Simulation summary

We ran transition-state theory on rev-vdW-DF2//r²SCAN+rVV10 (no better than guessing on published processes) on the initial uptake of tricarbonyl(2,3-dimethylbutadiene)ruthenium with no inhibitor on Mo(110), with half a layer of O in threefold hollows (2×1) versus methylated amorphous SiO2 (a model of SiOCH), with 2.8 Si-CH3 and 1.4 OH per nm² (p_precursor = 10 Pa) (remark: this method missed its lab check on sticking probabilities; first steps on ideal surfaces, not a film's selectivity; one patch of a glass that a learned potential made; the limits are for a further step that takes 1 s or no time; the slab may have a lower form; this approach missed its lab check on selectivity; uptake on O-covered Mo may be too high; uptake on SiOCH may be too low) and found that its lower limit of log10 of the uptake rate on O-covered Mo over that on SiOCH (250 °C) is 8.8, its lower limit of log10 of the uptake rate on O-covered Mo over that on SiOCH (350 °C) is 5.1, its upper limit of log10 of the uptake rate on O-covered Mo over that on SiOCH (250 °C) is 15 and its upper limit of log10 of the uptake rate on O-covered Mo over that on SiOCH (350 °C) is 14.